Formula & Case & Theory & Remark & Activation barrier (from the adsorbed state) [eV] & Transition-state energy (relative to the separated reactants) [eV] \\
\hline
amorphous HfO2 with 6.7 OH per nm² & reaction HfCp2Cl2 → HfC10H10Cl* + Cl* (HfCp2Cl2 = dichlorobis(cyclopentadienyl)hafnium), 1.19 nm² cell & ωB97M-V//r2SCAN+rVV10 & r2SCAN+rVV10 missed its lab check on barriers; one patch of a glass that a learned potential made; the saddle covers only part of the step & 1.22 & -0.30 \\